DFT results

MACE-MPA-0 (machine-learned potential) run on In2Al2SbAs3 (P3m1, No. 156) finished: elastic constant C44 = 22.19 GPa, Poisson's ratio (Hill average) = 0.303, Vickers hardness (empirical estimate) = 3.751 GPa, longitudinal speed of sound in a polycrystal = 4.341 km/s, transverse speed of sound in a polycrystal = 2.309 km/s, elastic Debye temperature = 252.7 K
r2SCAN run on Pd3Al (Pm-3m, No. 221) finished: elastic constant C44 = 90.22 GPa, Poisson's ratio (Hill average) = 0.358, longitudinal speed of sound in a polycrystal = 5.133 km/s, transverse speed of sound in a polycrystal = 2.413 km/s, elastic Debye temperature = 331.2 K
PET-OMat-S (machine-learned potential) run on Ir2Pt3Cu2 (R3m, No. 160) finished: elastic constant C44 = 71.98 GPa, Poisson's ratio (Hill average) = 0.333, longitudinal speed of sound in a polycrystal = 4.347 km/s, transverse speed of sound in a polycrystal = 2.174 km/s, elastic Debye temperature = 298.7 K
PET-MAD-S 1.6 (machine-learned potential) run on InAlS3 (P63/mmc, No. 194) finished: elastic constant C44 = 43.11 GPa, Poisson's ratio (Hill average) = 0.332, longitudinal speed of sound in a polycrystal = 5.801 km/s, transverse speed of sound in a polycrystal = 2.908 km/s, elastic Debye temperature = 353.9 K
SevenNet-l3i5 (machine-learned potential) run on Zr4C2PO (R-3m, No. 166) finished: elastic constant C44 = 71.03 GPa, Poisson's ratio (Hill average) = 0.336, longitudinal speed of sound in a polycrystal = 6.805 km/s, transverse speed of sound in a polycrystal = 3.383 km/s, elastic Debye temperature = 464.3 K
rigid-ion Morse (force field) run on distrontium silicate (I4/mmm, No. 139) finished: elastic constant C44 = 51.53 GPa, Poisson's ratio (Hill average) = 0.320, longitudinal speed of sound in a polycrystal = 6.346 km/s, transverse speed of sound in a polycrystal = 3.267 km/s, elastic Debye temperature = 469.5 K
MACE-MPA-0 (machine-learned potential) run on Ba4As2O (I4mm, No. 107) finished: elastic constant C44 = 13.71 GPa, Poisson's ratio (Hill average) = 0.280, longitudinal speed of sound in a polycrystal = 3.399 km/s, transverse speed of sound in a polycrystal = 1.878 km/s, elastic Debye temperature = 192.2 K
LDA run on MnNi4 (I4/m, No. 87) (remark: doubtful) finished: elastic constant C44 = 168.5 GPa, magnetocrystalline anisotropy (positive for an easy axis) = -0.024 meV/atom, magnetocrystalline anisotropy per volume (positive for an easy axis) = -0.384 MJ/m³, orbital moment of the most magnetic element = 0.018 μB, Poisson's ratio (Hill average) = 0.286, longitudinal speed of sound in a polycrystal = 6.427 km/s
PET-OMat-S (machine-learned potential) run on Ba2SnBi5 (I4mm) finished: elastic constant C44 = 12.30 GPa, Poisson's ratio (Hill average) = 0.423, longitudinal speed of sound in a polycrystal = 1.998 km/s, transverse speed of sound in a polycrystal = 0.728 km/s, elastic Debye temperature = 74.94 K
PBEsol run on Cd3Hg2ZnSe6 (P3m1, No. 156) finished: elastic constant C44 = 13.40 GPa, Poisson's ratio (Hill average) = 0.368, longitudinal speed of sound in a polycrystal = 3.379 km/s, transverse speed of sound in a polycrystal = 1.542 km/s, elastic Debye temperature = 171.6 K
PET-OMAD-S (machine-learned potential) run on BAl6P6Sb (R3m, No. 160) finished: elastic constant C44 = 35.80 GPa, Poisson's ratio (Hill average) = 0.300, Vickers hardness (empirical estimate) = 5.643 GPa, longitudinal speed of sound in a polycrystal = 6.805 km/s, transverse speed of sound in a polycrystal = 3.638 km/s, elastic Debye temperature = 444.4 K
SevenNet-0 (machine-learned potential) run on n = 3 Ruddlesden-Popper Ba4Pb3O10 finished: elastic constant C44 = 44.46 GPa, Poisson's ratio (Hill average) = 0.252, longitudinal speed of sound in a polycrystal = 4.607 km/s, transverse speed of sound in a polycrystal = 2.651 km/s, elastic Debye temperature = 338.5 K
SevenNet-l3i5 (machine-learned potential) run on Cs3InF4 (R3m, No. 160) finished: elastic constant C44 = 6.50 GPa, Poisson's ratio (Hill average) = 0.281, longitudinal speed of sound in a polycrystal = 2.258 km/s, transverse speed of sound in a polycrystal = 1.245 km/s, elastic Debye temperature = 135.0 K
PET-OMat-S (machine-learned potential) run on IrRhNi2Al4 (R-3m, No. 166) finished: elastic constant C44 = 37.65 GPa, Poisson's ratio (Hill average) = 0.404, longitudinal speed of sound in a polycrystal = 5.233 km/s, transverse speed of sound in a polycrystal = 2.102 km/s, elastic Debye temperature = 301.5 K
PET-OMat-S (machine-learned potential) run on Li8Ga (I4/mmm) (remark: doubtful: it relaxed to a cell whose proportions differ from the given one's by over 8%) finished: elastic constant C44 = 10.86 GPa, Poisson's ratio (Hill average) = 0.326, longitudinal speed of sound in a polycrystal = 4.560 km/s, transverse speed of sound in a polycrystal = 2.317 km/s, elastic Debye temperature = 294.9 K
MACE-MPA-0 (machine-learned potential) run on Mg4S2SeTe (P3m1, No. 156) finished: elastic constant C44 = 14.83 GPa, Poisson's ratio (Hill average) = 0.344, longitudinal speed of sound in a polycrystal = 4.799 km/s, transverse speed of sound in a polycrystal = 2.342 km/s, elastic Debye temperature = 261.3 K
SevenNet-0+D3(BJ) (machine-learned potential) run on SrYF5 (P4/mmm, No. 123) finished: elastic constant C44 = 48.43 GPa, Poisson's ratio (Hill average) = 0.280, longitudinal speed of sound in a polycrystal = 5.585 km/s, transverse speed of sound in a polycrystal = 3.089 km/s, elastic Debye temperature = 432.7 K
PET-OMat-S (machine-learned potential) run on Ru7Co3 (P-6m2, No. 187) finished: elastic constant C44 = 131.2 GPa, Poisson's ratio (Hill average) = 0.249, longitudinal speed of sound in a polycrystal = 6.267 km/s, transverse speed of sound in a polycrystal = 3.625 km/s, elastic Debye temperature = 510.0 K
PET-MAD-S 1.6 (machine-learned potential) run on Pd4Ag2ZnGa (P4/mmm) finished: elastic constant C44 = 66.42 GPa, Poisson's ratio (Hill average) = 0.336, longitudinal speed of sound in a polycrystal = 4.136 km/s, transverse speed of sound in a polycrystal = 2.056 km/s, elastic Debye temperature = 277.7 K
PET-OMat-S (machine-learned potential) run on CuPbH6 (R-3m) finished: elastic constant C44 = 9.88 GPa, Poisson's ratio (Hill average) = 0.363, longitudinal speed of sound in a polycrystal = 2.867 km/s, transverse speed of sound in a polycrystal = 1.328 km/s, elastic Debye temperature = 210.8 K
PET-OMAD-S (machine-learned potential) run on Ag2Pb3 (P63/mmc) finished: elastic constant C44 = 14.36 GPa, Poisson's ratio (Hill average) = 0.411, longitudinal speed of sound in a polycrystal = 2.459 km/s, transverse speed of sound in a polycrystal = 0.957 km/s, elastic Debye temperature = 108.7 K
LDA run on Pb3AsClBr2 (P4/mmm, No. 123) (remark: doubtful: differences from other cells or methods may come from unequal k-meshes, smearings or other settings) finished: elastic constant C44 = 9.20 GPa
PET-OMat-S (machine-learned potential) run on Zr5IrIn4 (P4/mmm, No. 123) finished: elastic constant C44 = 70.20 GPa, Poisson's ratio (Hill average) = 0.326, longitudinal speed of sound in a polycrystal = 4.224 km/s, transverse speed of sound in a polycrystal = 2.146 km/s, elastic Debye temperature = 258.3 K
PET-OMAD-S (machine-learned potential) run on Ga5InP4Sb2 (P3m1, No. 156) finished: elastic constant C44 = 23.73 GPa, Poisson's ratio (Hill average) = 0.296, Vickers hardness (empirical estimate) = 4.551 GPa, longitudinal speed of sound in a polycrystal = 4.619 km/s, transverse speed of sound in a polycrystal = 2.487 km/s, elastic Debye temperature = 288.2 K